DFT results

[HSE06 on r²SCAN geometries] amorphous In-Ga-Zn oxide (In:Ga:Zn = 1:1:2), O atom (bonded to 1 In, 1 Ga and 1 Zn at 1.88 to 2.13 Å), defect-free, quenched sample 1 (remark: such values missed their lab check; a learned potential made the glass; the sign means little, as η is near 1): ¹⁷O NMR quadrupolar coupling parameter C_Q = 2.68 MHz